First-principles data

transition-state theory on r²SCAN+rVV10 (no better than guessing on published processes) predicts that the initial uptake of MoCl5 after the inhibitor aniline (100 Pa; a full layer wherever it stays) on clean (110) surface of molybdenum in comparison with amorphous SiO2 bearing 4.1 OH per square nanometer (precursor at 10 Pa) (remark: this method missed its lab check on sticking probabilities; first steps on ideal surfaces, not a film's selectivity; one patch of a glass that a learned potential made; the slab has a lower form; this approach missed its lab check on selectivity; uptake on SiO2 may be too low) has a log10(R_Mo(110)/R_SiO2) for uptake at 250 °C of 1.0.